compound & symmetry & system & method & remark & result \\
\hline
rhombohedral MnSe & R$\bar{3}$m & neutral vacancy on the Mn sublattice (7-fold site), 24-atom simulation cell & HSEsol & not the ground state & cell spin magnetic moment 53 μ_B; largest on-site spin moment 4.510 μ_B \\
orthorhombic MgYAl$_4$ & Immm & (100)-oriented surface, film 8.9 angstroms in thickness & HSE06 & - & DOS within ~0.2 eV of E$_F$ 0.436 states/eV per atom \\
tetragonal HfAg & P4/nmm & - & LDA & doubtful: it includes the strain energy of another functional's geometry & E$_f$ -0.14 eV per atom \\
BaMgAsH & P4/nmm & (100) surface, 11.0 Å film & BEEF-vdW & - & valence band maximum below the vacuum level 4.01 eV \\